Simulation summary

Formula  Space group  measured  Theory  Computed band gap [eV]
Rb3LiCa2F9  P-3m1  -  r2SCAN meta-GGA  0.0
Ag2 F8 Mg3  C2/m  -  r2SCAN meta-GGA  3.0
CsUH2Br8  P-1  -  HSE06 hybrid DFT  2.9
Ce1 S1 Se1 Y1  R3m  -  r2SCAN meta-GGA  0.0
Ca1 Sc1 Zn10  Pmmm  -  r2SCAN meta-GGA  0.0
Mo4 Nb1 V5  P4/mmm  -  r2SCAN meta-GGA  0.0
As1 K1 O5 Pu1  C2/c  -  HSE06 hybrid DFT  2.8
As2 Bi1 Ca2  P4/mbm  -  HSE06 hybrid DFT  0.0
Ba2 Pu1 S6 U1  P2<sub>1</sub>/c  -  HSE06 hybrid DFT  1.8
K2SnCl4F2  C2/m  -  HSE06 hybrid DFT  4.7
Cl3 W1  P1  -  r2SCAN+U+rVV10  1.1
Bi2 Ca1 Pd2  P2<sub>1</sub>/m  Bi2 Ca1 Pd2 (CaBe2Ge2 type, P4/nmm): band gap = 0 eV (a metal, no gap)  HSE06 hybrid DFT  0.0
Ga2 Hg1 S2 Te2  C2  -  HSE06 hybrid DFT  1.6
Co1 Li4 Mn3 O8  C2/m  -  HSE06 hybrid DFT  1.7
As1 Cu1 Se3 Sr1  P2<sub>1</sub>/m  -  HSE06 hybrid DFT  0.7
B4 C1 O4  I-4  -  HSE06 hybrid DFT  7.0